First-principles data

BeW$_{4}$B$_{4}$ (#63) by PBEsol -> total magnetic moment per atom 0.00 μB per atom
orthorhombic WO2 (Pnma) by r²SCAN+U -> total magnetic moment per atom 0.00 μB per atom
GaInHgS$_{4}$ (#82) by HSE06+D3 -> total magnetic moment per atom 0.00 μB per atom
Co$_{2}$Mn$_{2}$GeSi (#11) by r2SCAN -> total magnetic moment per atom 1.33 μB per atom
Zr6Pd2Hg (I4/mmm) by r2SCAN -> total magnetic moment per atom 0.00 μB per atom
LaMgGe (Cmcm) by r2SCAN -> total magnetic moment per atom 0.00 μB per atom
Na3ScGe2Se6 (P312) by r²SCAN+rVV10 -> total magnetic moment per atom 0.00 μB per atom
Nb$_{4}$Hf$_{3}$C$_{5}$ (#2) by r2SCAN -> total magnetic moment per atom 0.00 μB per atom
Ca$_{5}$Ba$_{3}$Na$_{2}$B$_{6}$N$_{12}$ (#2) by r2SCAN -> total magnetic moment per atom 0.00 μB per atom
Zn$_{2}$Be$_{2}$MgPo$_{5}$ (#5) by r²SCANh -> total magnetic moment per atom 0.00 μB per atom
Ti2NbWC4 (I-4m2) by r2SCAN -> total magnetic moment per atom 0.00 μB per atom
MoGa$_{8}$In$_{8}$Ag$_{15}$Te$_{16}$Se$_{16}$ (#3) by r²SCAN+rVV10 (remark: the magnetic order is undecided) -> total magnetic moment per atom 0.00 μB per atom
ZnCu$_{2}$SiSe$_{2}$S$_{2}$ (#116) by r²SCANh -> total magnetic moment per atom 0.00 μB per atom
Sr$_{5}$Te$_{2}$S$_{3}$ (#166) by r²SCAN+rVV10 -> total magnetic moment per atom 0.00 μB per atom
Al$_{2}$ZnSeS$_{3}$ (#62) by r²SCAN+rVV10 -> total magnetic moment per atom 0.00 μB per atom
Mo$_{4}$TaSc$_{3}$O$_{20}$ (#2) by r²SCAN+U (remark: the magnetic order is undecided) -> total magnetic moment per atom 0.07 μB per atom
ZnCu$_{2}$SiTe$_{4}$ (#31) by r2SCAN -> total magnetic moment per atom 0.00 μB per atom
AlRhF6 (Fm-3m) by r2SCAN -> total magnetic moment per atom 0.00 μB per atom
Cu$_{3}$CsGe$_{4}$Si$_{3}$S$_{12}$ (#218) by r²SCAN+rVV10 -> total magnetic moment per atom 0.00 μB per atom
Ta$_{4}$TiAlLa$_{4}$TlO$_{20}$ (#2) by r2SCAN -> total magnetic moment per atom 0.00 μB per atom
Cu3ZnRuIr3Te16 (R-3) by r²SCAN+rVV10 -> total magnetic moment per atom 0.00 μB per atom
NaLiCuAl4Si2 (I4mm) by r2SCAN -> total magnetic moment per atom 0.00 μB per atom
V$_{11}$HfO$_{18}$ (#1) by r2SCAN (remark: the magnetic order is undecided) -> total magnetic moment per atom 0.10 μB per atom
Ca3Pt2 (P4/mbm) by r2SCAN -> total magnetic moment per atom 0.00 μB per atom